pyrochlore Y2Ti2O7 by DFT-r2SCAN => mean electron effective mass 1.20 m_e